DD-r2SCAN + one-dimensional multiphonon theory with HSE06 coupling run on 4H-SiC [P63mc], Zn on Si's site, on the hexagonal site of Si, net spin 1 μB at charge -1 and 0 μB at charge -2 (remark: from an extrapolated curve; other routes probably dominate; such values missed their lab check badly, and real capture can be far faster) finished: direct multiphonon capture cross-section at 300 K (hole capture at charge -2) = 7.1e-18 cm²
DD-r2SCAN + one-dimensional multiphonon theory with HSE06 coupling run on alpha-alumina [R-3c], C-for-Al substitution, μ_tot(q = +1) = 0 μB, μ_tot(q = 0) = 1 μB (remark: other routes probably dominate; such values missed their lab check badly, and real capture can be far faster) finished: direct multiphonon capture cross-section at 300 K (electron capture at charge +1) = 2.7e-21 cm²
DD-r2SCAN + one-dimensional multiphonon theory with HSE06 coupling run on β-Si3N4 [P63/m], Ti on Si's site next to a vacancy of N, on the N site with 3 Si neighbours at a mean 1.73 Å, net spin 0 μB at charge +1 and 1 μB at charge 0 (remark: depends on where the coupling is taken; such values missed their lab check badly, and real capture can be far faster) finished: direct multiphonon capture cross-section at 300 K (hole capture at charge 0) = 2.6e-20 cm²
r2SCAN + one-dimensional multiphonon theory with HSE06 coupling run on hexagonal lanthanum oxide [P-3m1], Ge-for-La substitution, total magnetization (μB): 1 for q = 0, 0 for q = -1, metastable minimum for q = -1 (remark: one charge is never the lowest (negative U); from an extrapolated curve; depends on where the coupling is taken; such values missed their lab check badly, and real capture can be far faster) finished: direct multiphonon capture cross-section at 300 K (electron capture at charge 0) = 1.9e-16 cm²